1. polar orthorhombic (Pca21) ZrO2 with In on 6.25% of the cation sites and compensating vacancies on 1.56% of the O sites, (001) film at -2% biaxial strain, one quasi-random Zr30In2O63 cell: r2SCAN+rVV10 Born effective charge Z* of In (average) 3.65 e, Born effective charge Z* of Zr (average) 5.35 e, Born effective charge Z* of O (average) -2.66 e